Nb2O5 [C2/m] | HSE06 | a-axis lattice thermal conductivity at 300 K (BTE, HSE06) 3.35 W/mK | κ_lat along the b axis at 300 K from the phonon Boltzmann equation in HSE06 4.23 W/mK | lattice part of the thermal conductivity parallel to c at 300 K (Boltzmann transport theory, HSE06 hybrid DFT) 1.77 W/mK | HSE06 BTE mean free path Λ50 at 50% thermal conductivity accumulation at 300 K 8.1 nm | average isotopically pure lattice thermal conductivity at 300 K (BTE, HSE06) 3.39 W/mK | four-phonon scattering fraction for heat-carrying phonons at 300 K (BTE, HSE06) 25.0 %; vs experiment: Nb2O5 (amorphous): thermal conductivity 1.1 W/(m K) (film, 298 K, after heating to 500 C, picosecond thermoreflectance)
tetragonal Na2Li10Sn3Sb [P4/mmm] | r2SCAN | polarization-dependent reflectance difference (633 nm) 1 points | mean interband contribution to Im ε between 800 and 2500 nm 10.7 | volume-normalized absorption cross-section of a small spherical particle in water, averaged over λ = 700–1350 nm 29.5 μm² per μm³ | volume-normalized absorption cross-section of a small spherical particle in water, averaged over λ = 400–700 nm 5.5 μm² per μm³
trigonal RePt2(01-12) [P-3m1] | LDA | vacuum work function 5.32 eV
tetragonal Ga2Se5 [I4/m] | HSE06 | cell volume per atom 25.6 Å3/atom